Computed values

- 4H-SiC, Pt substitutional on Si (PtSi), 4H polytype, hexagonal (h) Si site, charge -1, 3 unpaired electrons: r2SCAN meta-GGA on-site spring constant k_min of platinum in the most compliant direction 14.8 eV/Å², on-site force constant of Pt along the intermediate principal axis 14.8 eV/Å², on-site IFC of Pt (stiffest axis) 15.0 eV/Å²
- zinc-blende GeSi, Pt substitutional on Si (PtSi), ordered model, neutral: DFT (PBEsol) (remark: rough, as its electronic state depends on the k-points; rough, as an atom is too loosely held to be harmonic; the force constants are rough) on-site spring constant k_min of platinum in the most compliant direction 11.9 eV/Å², on-site force constant of Pt along the intermediate principal axis 11.9 eV/Å², on-site IFC of Pt (stiffest axis) 17.1 eV/Å²
- cubic diamond (C), substitutional Pt (PtC), charge +1, 1 unpaired electron: HSE06 hybrid DFT (remark: rough, as its electronic state depends on the k-points; the force constants are rough) on-site spring constant k_min of platinum in the most compliant direction 47.0 eV/Å², on-site force constant of Pt along the intermediate principal axis 47.0 eV/Å², on-site IFC of Pt (stiffest axis) 51.4 eV/Å²
- diamond cubic Si (Fd-3m), Pt on Si's site, neutral: r2SCAN meta-GGA (remark: rough, as its electronic state depends on the k-points; rough, as an atom is too loosely held to be harmonic) on-site spring constant k_min of platinum in the most compliant direction 13.0 eV/Å², on-site force constant of Pt along the intermediate principal axis 13.0 eV/Å², on-site IFC of Pt (stiffest axis) 18.5 eV/Å²